amorphous HfO₂ on an amorphous In₂O₃ substrate, In atom (bonded to 6 O at 2.09 to 2.21 Å; 3.2 Å from the defect's centre; 2.2 Å into the amorphous In2O3 from the interface) at an In vacancy with added 3 H (charge +2; 3.5 Å into the amorphous In2O3 from the interface) in a stack
functional: HSE06 ΔSCF
remark: atoms' shifts narrowly missed their lab check; one small model of the interface; includes a wider rearrangement of the stack
E_B − ⟨E_B⟩ for In 3d (average taken inside the amorphous In₂O₃ without the defect): -0.13 eV

amorphous In-Ga oxide (In:Ga = 1:5), O atom (bonded to 3 Ga; 3.25 Å from the defect) at an O vacancy holding one H (charge +1; as H on metal; the missing O was bonded to 1 In and 2 Ga; nearest metals Ga at 1.6 Å, In at 2.3 Å, Ga at 2.7 Å, Ga at 2.9 Å and Ga at 3.2 Å)
functional: DFT (r2SCAN)
remark: not checked against measurements; a learned potential made the glass; includes a lasting rearrangement of the glass; without the cell's charged background, about 0.2 eV higher per unit of positive charge; with the core hole its sign may differ
O 1s binding energy shift without final-state effects, relative to the O average in the defect-free film: 0.41 eV
initial-state O 1s core-level shift (CLS) from the same atom's binding energy in the pristine structure: 0.14 eV